First-principles data

We ran PBEsol on Tl2AlF6 in #12 and found that its formation energy per atom is -2.47 eV/atom.

When C50H48N6Se2 in #2 is calculated with rVV10, the formation energy per atom is -0.03 eV/atom.

When Co3Pt2Ni in #156 is calculated with PBEsol, the formation energy per atom is 0.03 eV/atom.

When C6H2B2Cl2O4 in #2 is calculated with rVV10, the formation energy per atom is -0.86 eV/atom.

We ran BLYP on Cr8Ni in #139 (remark: doubtful: it includes the strain energy of another functional's geometry) and found that its formation energy per atom is 0.12 eV/atom.

In experiments on FeAl (B2, Pm-3m), the formation enthalpy is -50 kJ/mol. When iron monoaluminide in #62 is calculated with r2SCAN (remark: doubtful), the formation energy per atom is -0.21 eV/atom.

When Sb8S9 in #166 is calculated with SevenNet-l3i5+D3(BJ) (machine-learned potential), the formation energy per atom is -0.32 eV/atom.

We ran HSE06+D3(BJ) on C4Cl2F6Te in #15 and found that its formation energy per atom is -0.86 eV/atom.

We ran HSE06 on La3Ga in #123 (remark: doubtful: it relaxed to a cell whose proportions differ from the given one's by over 8%) and found that its formation energy per atom is -0.29 eV/atom.

When BaPbTa2Se6 in #123 is calculated with HSE06 (remark: doubtful: it includes the strain energy of another functional's geometry), the formation energy per atom is -0.84 eV/atom.

When CuScTe2 in #115 is calculated with LDA (remark: doubtful: it includes the strain energy of another functional's geometry), the formation energy per atom is -0.65 eV/atom.

We ran PET-MAD-S 1.6 (machine-learned potential) on ordered In0.5Ga0.5P0.75As0.25 in #6 and found that its formation energy per atom is -0.38 eV/atom.